Computed values

compound; case; theory; remark; ¹⁷O quadrupolar coupling constant C_Q [MHz]; asymmetry parameter of the nuclear quadrupole interaction
underdense amorphous InGaZnO4 of density 5.53 g/cm³; O atom (bonded to 1 In, 1 Ga and 2 Zn at 1.83 to 2.49 Å), defect-free, quenched sample 6; r²SCAN; "such values missed their lab check; a learned potential made the glass"; 4.08; 0.83